Computed values

Calculations on the reaction HfCl4 → HfCl3* + Cl* at a full inhibitor layer of dichlorodimethylsilane (bound by SiMe2Cl2 + H* → SiC2H6Cl* + HCl; 3.3 per nm²) on a-HfO2 (6.7 OH/nm²) (1.19 nm² cell) with rev-vdW-DF2//r²SCAN+rVV10 (remark: not checked against measurements; an unconfirmed saddle; one patch of a glass that a learned potential made) yield a transition-state level, with the zero of energy at the separated reactants of 1.58 eV, an activation energy from the adsorbed state of 2.15 eV and a ΔE‡ shift of the TS level by the inhibitor (inhibited − uninhibited, best site on each) of 3.34 eV.
With transition-state theory on ωB97M-V//r²SCAN+rVV10, we obtain for the reaction Ru(tmm)(CO)3 → Ru(tmm)(CO)2* + CO (Ru(tmm)(CO)3 = tricarbonyl(trimethylenemethane)ruthenium) at a full inhibitor layer of (3-aminopropyl)triethoxysilane (bound by APTES + H* → SiC7H18NO2* + C2H6O; 0.7 per nm²) on methylated amorphous SiO2 (a model of SiOCH), with 2.8 Si-CH3 and 1.4 OH per nm² (1.45 nm² cell, gas at 10 Pa) (remark: not checked against measurements; one patch of a glass that a learned potential made; the slab may have a lower form; with estimated vibrations) a log10 of the site-normalised net rate (s⁻¹) at 150 °C, parallel reactions not considered of -13.5, a log10 of the site-normalised net rate (s⁻¹) at 250 °C, parallel reactions not considered of -11.1 and a log10 of the site-normalised net rate (s⁻¹) at 350 °C, parallel reactions not considered of -9.4.
With transition-state theory on HSE06-D3(BJ)//r²SCAN+rVV10, we obtain for the reaction Ru(tmm)(CO)3 → Ru(tmm)(CO)2* + CO (Ru(tmm)(CO)3 = tricarbonyl(trimethylenemethane)ruthenium) at a full inhibitor layer of (dimethylamino)trimethylsilane (bound by SiMe3(NMe2) → SiMe3(NMe2)*; 0.9 per nm²) on fluorine-functionalized amorphous Al2O3 at a coverage of 7.2 F/nm² (1.11 nm² cell, gas at 10 Pa) (remark: not checked against measurements; one patch of a glass that a learned potential made; the slab has a lower form; with estimated vibrations) a kB T² d ln k/dT for the reaction from the adsorbed state at 250 °C of 1.83 eV, a common logarithm of the forward reaction rate coefficient (per second, from the adsorbed state) at 250 °C of -3.7, a common logarithm of the rate coefficient for the reverse process (per second) at 250 °C of 12.1 and a base-10 logarithm of the reactive sticking coefficient, 250 °C of -13.6.
Calculations on the reaction Ru(EtCp)2 → C14H17Ru* + H* (by C-H scission; Ru(EtCp)2 = bis(ethylcyclopentadienyl)ruthenium) at a full inhibitor layer of (dimethylamino)dimethyl(3,3,3-trifluoropropyl)silane (bound by SiMe2(C2H4CF3)(NMe2) → SiC7H15NF3* + ½ H2; 1.9 per nm²) on bare ruthenium(0001) (1.57 nm² cell, gas at 10 Pa) with transition-state theory on rev-vdW-DF2//r²SCAN+rVV10 (remark: not checked against measurements; an unconfirmed saddle; assumes that the H is carried off; may include the layer's own decomposition; other bonds change too; the inhibitors move aside, over an unknown barrier; the true top may be higher; with estimated vibrations) yield a log10 of the site-normalised net rate (s⁻¹) at 150 °C, parallel reactions not considered of 4.2, a log10 of the site-normalised net rate (s⁻¹) at 250 °C, parallel reactions not considered of 4.1 and a log10 of the site-normalised net rate (s⁻¹) at 350 °C, parallel reactions not considered of 4.1.